DFT results

InGaZnO4 quenched into the amorphous state at 3 K ps⁻¹, In atom (bonded to 5 O; 3.94 Å from the defect) at interstitial H (charge +1; as a hydroxyl; nearest metals Zn at 2.4 Å, Zn at 2.4 Å, In at 2.5 Å, Ga at 2.6 Å and Ga at 2.9 Å)
functional: LAK on r²SCAN geometries
remark: such values missed their lab check, which had only other elements; a learned potential made the glass; includes a lasting rearrangement of the glass
quadrupole coupling C_Q of ¹¹⁵In: -146 MHz